Ag5Pt7 (Pmm2), Zn-for-Pt substitution (ZnPt) (site 1 of 5), 1 in 21 / HISS / density of states N(E) averaged over approximately E_F ± 0.4 eV: 0.400 states/eV per atom
AlFeGe (I4mm), As-for-Ge substitution (AsGe), 1 in 9 / DFT (PBEsol) / density of states N(E) averaged over approximately E_F ± 0.4 eV: 0.374 states/eV per atom / DOS spin polarization near E_F: 9.14 % / net spin magnetization integrated over the cell: 9.739 Bohr magnetons / largest atomic spin magnetic moment: 1.232 Bohr magnetons
In7Pd2Sc (I4/mmm), neutral C interstitial (C_i), 30-atom cell / HSE06 hybrid DFT / density of states N(E) averaged over approximately E_F ± 0.4 eV: 0.297 states/eV per atom
Cu5Pt2Rh (I4/mmm), neutral Rh on the Cu site (RhCu) (next to 6 Cu, 4 Pt and 2 Rh), 32-atom cell / GAM / density of states N(E) averaged over approximately E_F ± 0.4 eV: 0.833 states/eV per atom
Hf2Ta2Se7Te (Pm), Bi substituting for Se (site 5 of 7), 1 in 14 / HSE06+D3(BJ) / density of states N(E) averaged over approximately E_F ± 0.4 eV: 0.353 states/eV per atom
La3Sn2Zn2 (Immm), neutral vacant Zn site (VZn), 35-atom cell / DFT (PBEsol) / density of states N(E) averaged over approximately E_F ± 0.4 eV: 0.915 states/eV per atom
TaW (P-1) / HSE06 hybrid DFT / density of states N(E) averaged over approximately E_F ± 0.4 eV: 0.604 states/eV per atom
B4C2CoRh3Y2 (C222) / DFT (PBEsol) / density of states N(E) averaged over approximately E_F ± 0.4 eV: 0.468 states/eV per atom / alloy formation enthalpy from the I4/mmm parent compounds YRh2B2C and YCo2B2C: 7.935 meV/atom
SrAg4Zn (P3m1), Y substituting for Sr, 1 in 9 / HSE06 hybrid DFT / density of states N(E) averaged over approximately E_F ± 0.4 eV: 0.350 states/eV per atom
MnAl6 (Cmcm), Li substituting for Al (site 1 of 3), 1 in 24 / DFT (PBEsol) / density of states N(E) averaged over approximately E_F ± 0.4 eV: 0.425 states/eV per atom
CoSSe (P213) / v2-sregTM / density of states N(E) averaged over approximately E_F ± 0.4 eV: 0.777 states/eV per atom
Ni5InTe (P4/mmm) / DFT-LDA / density of states N(E) averaged over approximately E_F ± 0.4 eV: 0.643 states/eV per atom
AgAuPt2W2 (Imma) / r2SCAN meta-GGA / density of states N(E) averaged over approximately E_F ± 0.4 eV: 0.405 states/eV per atom / alloy formation enthalpy from the P4/nmm parent compounds WPtAg and WPtAu: -16.22 meV/atom
Pt2S2Se4Ta (P3m1), neutral S on the Se site (SSe) (site 2 of 4), 36-atom cell / DFT-LDA / density of states N(E) averaged over approximately E_F ± 0.4 eV: 0.272 states/eV per atom
MgY3C (Pm-3m), neutral Mg vacancy, 40-atom cell / r2SCAN meta-GGA / density of states N(E) averaged over approximately E_F ± 0.4 eV: 0.833 states/eV per atom
Pt2S5SeTi (P3m1), In-for-Pt substitution (InPt) (site 2 of 2), 25% In / rVV10 / density of states N(E) averaged over approximately E_F ± 0.4 eV: 0.349 states/eV per atom
Hf2TaSe6, sheet / optB86b-vdW / density of states N(E) averaged over approximately E_F ± 0.4 eV: 0.384 states/eV per atom
Al3Ga2RuSc3 (P31m), neutral vacant Al site (VAl), 27-atom cell / DFT (PBEsol) / density of states N(E) averaged over approximately E_F ± 0.4 eV: 0.625 states/eV per atom
AlIn2Pt2 (Cm) / HSE06 hybrid DFT / density of states N(E) averaged over approximately E_F ± 0.4 eV: 0.184 states/eV per atom / alloy formation enthalpy from the P-3m1 parent compounds Pt2In3 and Pt2Al3: 83.75 meV/atom
C8Ta5Ti3 (R3m), Nb-for-Ta substitution (NbTa) (site 3 of 5), 20% Nb / HSEsol / density of states N(E) averaged over approximately E_F ± 0.4 eV: 0.232 states/eV per atom
Sc5Se5Te (P-1) / DFT (PBEsol) / density of states N(E) averaged over approximately E_F ± 0.4 eV: 0.468 states/eV per atom
TiPtSe3Te (P3m1), neutral H interstitial, 24-atom cell / MS-B86bl / density of states N(E) averaged over approximately E_F ± 0.4 eV: 0.459 states/eV per atom
CaRh2GeP (I4mm), neutral Ca vacancy, 25-atom cell / LAK / density of states N(E) averaged over approximately E_F ± 0.4 eV: 0.414 states/eV per atom
HfRhScZn (F-43m), neutral vacant Zn site (VZn), 32-atom cell / r2SCAN+SOC / density of states N(E) averaged over approximately E_F ± 0.4 eV: 0.614 states/eV per atom